Compound, Case, Functional, Remark, Transition-state energy relative to the gas-phase reactant [eV]
AlH3(N(CH3)3)(a) → AlH3(a) + N(CH3)3(a) over Ir (111) at a Cl precoverage of 6.8 per nm², periodic surface cell of 1.03 square nanometres, optB88-vdW//rev-vdW-DF2, "the same calculation in rev-vdW-DF2 missed its lab check on clean surfaces' barriers; only an estimate, as no saddle converged", -2.70